Calculated properties

r2SCAN+rVV10 predicts that an inhibitor layer of butanethiol (bound by BuSH → C4H9S* + ½ H2) on bare Cu(111) surface (1.48 nm² periodic slab model) (remark: this method missed its lab check on layers' densities and losses) has a saturation density of molecules, until sites are exhausted or further molecules bind over 1.1 eV more weakly than the first of 6.1 molecules per nm².
optB88-vdW//r2SCAN+rVV10 gives an inhibitor layer of phenol (bound by phenol + OH* → C6H5O* + H2O) on amorphous SiO2 with 4.1 OH/nm² (1.45 nm² periodic slab model) (remark: r2SCAN+rVV10 missed its lab check on layers' densities and losses; one patch of a glass that a learned potential made; the slab has a lower form; this layer may not form) a saturation density of molecules, until sites are exhausted or further molecules bind over 0.7 eV more weakly than the first of 4.1 molecules per nm².
rev-vdW-DF2//r2SCAN+rVV10 gives an inhibitor layer of tris(dimethylamino)(methyl)silane (bound by SiMe(NMe2)3 + H* → SiC5H15N2* + C2H7N) on amorphous Al2O3 with 7.2 OH/nm² (1.11 nm² periodic slab model) (remark: r2SCAN+rVV10 missed its lab check on layers' densities and losses; one patch of a glass that a learned potential made; the full layer is bonded otherwise than a lone molecule; the slab has a lower form) a saturation density of molecules, until sites are exhausted or further molecules bind over 0.7 eV more weakly than the first of 1.8 molecules per nm².
rev-vdW-DF2//r2SCAN+rVV10 predicts that an inhibitor layer of benzotriazole (bound by benzotriazole → C6H5N3*) on bare Ru(0001) surface (1.57 nm² periodic slab model) (remark: r2SCAN+rVV10 missed its lab check on layers' densities and losses) has a saturation density of molecules, until sites are exhausted or further molecules bind over 2.1 eV more weakly than the first of 1.9 molecules per nm².
ωB97M-V//r2SCAN+rVV10 predicts that an inhibitor layer of tris(dimethylamino)(methyl)silane (bound by SiMe(NMe2)3 + H* → SiC5H15N2* + C2H7N) on amorphous HfO2 with 6.7 OH per nm² (1.19 nm² cell) (remark: r2SCAN+rVV10 missed its lab check on layers' densities and losses; one patch of a glass that a learned potential made; this layer may not form) has a saturation density of molecules, until sites are exhausted or further molecules bind over 0.5 eV more weakly than the first of 1.7 molecules per nm².
RPBE//r2SCAN+rVV10 gives an inhibitor layer of pyridine (bound by pyridine → C5H4N* + ½ H2) on bare Mo(110) surface (1.54 nm² periodic slab model) (remark: r2SCAN+rVV10 missed its lab check on layers' densities and losses) a saturation density of molecules, until sites are exhausted or further molecules bind over 2.0 eV more weakly than the first of 3.9 molecules per nm².